* platinum ditelluride [P-3m1], -1% uniaxial deformation along [11-20]: HSE12+SOC DOS within ~0.2 eV of EF 0.288 states/eV per atom, average band velocity magnitude at EF 4.808 10⁵ m/s, strain energy 0.750 meV/atom, uniaxial stress σ (positive in tension) -1.047 GPa
* BeZnS2 [P-4m2]: PET-OMat-S (machine-learned potential) atomic volume 17 A^3/atom
* PbGe2Si5 [Cm]: PBEsol softest optical mode frequency at q = 0 (negative if unstable) 42.03 cm-1
* SnCuZr [P63mc], +0.5% (0001) biaxial strain: PET-OMAD-S (machine-learned potential) softest optical mode frequency at q = 0 (negative if unstable) 99.28 cm-1